{"formula": "amorphous HfO2 film surface with an areal OH density of 6.7/nm²", "case": "reaction O-H* + ZrCl4 → O-ZrCl3* + HCl at a full inhibitor layer of (dimethylamino)trimethylsilane (bound by SiMe3(NMe2) + H* → SiC3H9* + C2H7N; 2.5 per nm²), less one molecule per cell,, A = 1.19 nm² per cell", "xc": "r2SCAN+rVV10", "remark": "one patch of a glass that a learned potential made", "reacting H–Cl bond distance at the saddle point [Å]": 1.70, "reacting Zr–O bond distance at the saddle point [Å]": 2.06, "reacting oxygen–hydrogen distance at the transition state, shortest of 3 [Å]": 1.00, "longest of 3 reacting O–H distances in the TS geometry [Å]": 4.10, "reacting Zr–Cl bond distance at the saddle point [Å]": 3.43}
{"formula": "bare TiN(100) surface", "case": "reaction Ru(EtCp)(NC4H4) → C11H12NRu* + H* (by C-H scission, on the surface's metal atoms; Ru(EtCp)(NC4H4) = (ethylcyclopentadienyl)(pyrrolyl)ruthenium) at a full inhibitor layer of aniline (bound by aniline → C6H6N* + ½ H2; 4.5 per nm²), 1.78 nm² surface unit cell, gas-phase pressure of 10 Pa", "xc": "transition-state theory on rev-vdW-DF2//r2SCAN+rVV10", "remark": "not checked against measurements; from a constrained structure, not a true saddle; the inhibitors move aside, over an unknown barrier; with estimated vibrations", "log10 of the probability of reaction per gas-surface collision at 250 °C": -46.2}
{"formula": "amorphous SiO2 with 4.1 OH per nm²", "case": "H2O adsorbed on a full inhibitor layer of octylphosphonic acid (bound by OctPO3H2 + OH* → PC8H18O3* + H2O; 4.1 per nm²), 1.45 nm² cell, gas at 10 Pa", "xc": "transition-state theory on r2SCAN+rVV10", "remark": "this method missed its lab check on layers' densities and losses; one patch of a glass that a learned potential made; the reference surface relaxed to a lower form; the slab has a lower form", "log10 θ_eq of the intact molecule at 250 °C, neglecting reactions": -4.5}
{"formula": "clean molybdenum (110) surface", "case": "reaction [C4H9S]* + Si(OH)(OtBu)3 → OH* + [C4H9S]Si(OtBu)3 (Si(OH)(OtBu)3 = tris(tert-butoxy)(hydroxy)silane) at a full inhibitor layer of butanethiol (bound by BuSH → C4H9S* + ½ H2; 5.9 per nm²), less one molecule per cell,, 1.54 nm² surface unit cell, gas-phase pressure of 10 Pa", "xc": "transition-state theory on rev-vdW-DF2//r2SCAN+rVV10", "remark": "not checked against measurements; a surface atom is drawn up, over an unknown barrier; from a constrained structure, not a true saddle; the final products' energy is unknown; with estimated vibrations", "log₁₀ of the net reaction rate per surface site (s⁻¹) at 150 °C, side reactions ignored": -89.2, "log₁₀ of the net reaction rate per surface site (s⁻¹) at 250 °C, side reactions ignored": -72.9, "log₁₀ of the net reaction rate per surface site (s⁻¹) at 350 °C, side reactions ignored": -61.7}
{"formula": "clean ruthenium (0001) surface", "case": "reaction Ni(dmap)2 → C10H23N2NiO2* + H* (by C-H scission; Ni(dmap)2 = bis(1-dimethylamino-2-propoxo)nickel), A = 1.57 nm² per cell", "xc": "rev-vdW-DF2//r2SCAN+rVV10", "remark": "not checked against measurements; its electronic state is in doubt", "reaction energy to the adsorbed products relative to the separated reactants (annealed surface) [eV]": -3.60}
{"formula": "W(110), with half a layer of O in threefold hollows (2×1)", "case": "reaction RuCp2 → C10H9Ru* + H* (by C-H scission, with the H going to the surface's O; RuCp2 = bis(cyclopentadienyl)ruthenium), 1.13 nm² cell", "xc": "r2SCAN+rVV10", "remark": "this method missed its lab check on barriers", "reaction barrier from the adsorbed state [eV]": 0.62, "energy of the transition state with respect to the separated reactants [eV]": -0.18}
{"formula": "bare Cu(100)", "case": "reaction MoCl5 → MoCl4* + Cl* at a full inhibitor layer of aniline (bound by aniline → C6H6N* + ½ H2; 3.9 per nm²), 1.01 nm² cell, gas at 10 Pa", "xc": "transition-state theory on rev-vdW-DF2//r2SCAN+rVV10", "remark": "not checked against measurements; from a constrained structure, not a true saddle; the adsorbed precursor is ionized, so this holds only at about one per cell; the inhibitors move aside, over an unknown barrier; the product can fall back, so it assumes a further step that takes 1 s; the top may be a constrained point on the way into the layer; with estimated vibrations", "log₁₀ of the net reaction rate per surface site (s⁻¹) at 250 °C, side reactions ignored": -5.6, "log₁₀ of the net reaction rate per surface site (s⁻¹) at 400 °C, side reactions ignored": -4.8, "log₁₀ of the net reaction rate per surface site (s⁻¹) at 550 °C, side reactions ignored": -6.1}
{"formula": "NH2/NH-terminated amorphous Si3N4 (4.3 NH2/nm², 4.3 NH/nm²)", "case": "reaction [C8H17O3P]H* + Hf(NMe2)4 → [C8H17O3P]Hf(NMe2)3* + HNMe2 (Hf(NMe2)4 = tetrakis(dimethylamido)hafnium) at a full inhibitor layer of octylphosphonic acid (bound by OctPO3H2 + NH2* → PC8H18O3* + NH3; 4.3 per nm²), less one molecule per cell,, A = 1.16 nm² per cell", "xc": "ωB97M-V//r2SCAN+rVV10", "remark": "not checked against measurements; from a constrained structure, not a true saddle; its edge-sharing tetrahedra may be unusually reactive; one patch of a glass that a learned potential made; the reference layer relaxed to a lower form; the slab has a lower form", "energy of the transition state with respect to the separated reactants [eV]": 0.33, "reaction barrier from the adsorbed state [eV]": 1.09}
{"formula": "Si(100)-(2×1), with one NH2 and one H on each dimer, and every NH2 on the same side of the row", "case": "reaction Ru(tmm)(CO)3 → Ru(tmm)(CO)2* + CO (Ru(tmm)(CO)3 = tricarbonyl(trimethylenemethane)ruthenium) at a full inhibitor layer of butanethiol (bound by BuSH + NH2* → C4H9S* + NH3; 3.4 per nm²), 1.18 nm² cell, gas at 10 Pa", "xc": "transition-state theory on optB88-vdW//r2SCAN+rVV10", "remark": "not checked against measurements; a higher saddle may lie on the way; with estimated vibrations", "base-10 logarithm of the unimolecular rate constant from the adsorbed state in s⁻¹ at 250 °C": -7.6}
{"formula": "hydroxylated wz-ZnO(0001) slab with a bridging OH surface density of 5.6 nm⁻²", "case": "bis(ethylcyclopentadienyl)ruthenium adsorbed, A = 1.08 nm² per cell", "xc": "HSE06-D3(BJ)//r2SCAN+rVV10", "remark": "not checked against measurements; the polar slab has an unscreened field", "adsorption energy of the intact molecule, negative when bound [eV]": -1.17}
{"formula": "amorphous Al2O3 film surface with an areal OH density of 7.2/nm²", "case": "reaction MoCl5 → MoCl4* + Cl* at a full inhibitor layer of trimethoxy(phenyl)silane (bound by SiPh(OMe)3 + H* → SiC8H11O2* + CH4O; 1.8 per nm²), 1.11 nm² surface unit cell, gas-phase pressure of 10 Pa", "xc": "transition-state theory on HSE06-D3(BJ)//r2SCAN+rVV10", "remark": "not checked against measurements; from a constrained structure, not a true saddle; in the adsorbed product the ligand only bridges to the surface; no saddle was found; one patch of a glass that a learned potential made; the product can fall back, so it assumes a further step that takes 1 s; the slab has a lower form; with estimated vibrations", "log₁₀ of the net reaction rate per surface site (s⁻¹) at 250 °C, side reactions ignored": -4.1, "log₁₀ of the net reaction rate per surface site (s⁻¹) at 400 °C, side reactions ignored": -6.3, "log₁₀ of the net reaction rate per surface site (s⁻¹) at 550 °C, side reactions ignored": -7.6}